Computed values

Calculations on Cr1 Ru8 (I4/mmm, No. 139) with GGA-PBEsol yield a mean atomic volume of 13 Å3/atom.